According to MS0, the (10-10) face of trigonal YGa3Al2 [P-3m1] (7.8 Å slab) has a DOS within ~0.2 eV of E_F of 0.354 states/eV per atom. According to DFT (PBEsol), a (101) film of YNi2Cu4 (about 8 Å thick (on the ordered crystal's own axes), with Au for the outermost Cu) has a DOS within ~0.2 eV of E_F of 0.664 states/eV per atom. At the DFT (PBEsol) level, the (111) face of cubic Mg6Ga2N [Fm-3m] (5.0 Å slab) (remark: doubtful) shows a DOS within ~0.2 eV of E_F of 0.469 states/eV per atom. At the DFT (PBEsol) level, rhombohedral Ag8Cu [R-3] shows a DOS within ~0.2 eV of E_F of 0.280 states/eV per atom.